Computed values

We ran r2SCAN meta-GGA on Se incorporated on the N sublattice (SeN) in Li8N2Te (I41md) (1 of 8 replaced) and found that its unit-cell parameter a is 7.337 Å, its c-axis length is 10.36 Å, its ⟨d⟩ from the doped site to its 9 NNs is 2.500 Å and its per-atom volume change ΔV/V_0 is 6.571 %.
We ran r2SCAN meta-GGA on Ni13Cu3 (Amm2) and found that its unit-cell parameter a is 6.974 Å, its b is 6.985 Å and its c-axis length is 7.007 Å.
When HfGe3O8 (P2/m) is calculated with HSE06 hybrid DFT, the unit-cell parameter a is 4.507 Å, the b is 2.960 Å and the c-axis length is 9.063 Å.
When Pd incorporated on the Sn sublattice (PdSn) in Ti2Sn (P63/mmc) (8.33% Pd doping) is calculated with r2SCAN meta-GGA, the unit-cell parameter a is 4.715 Å, the c-axis length is 5.622 Å, the ⟨d⟩ from the doped site to its 11 NNs is 2.864 Å and the per-atom volume change ΔV/V_0 is -0.589 %.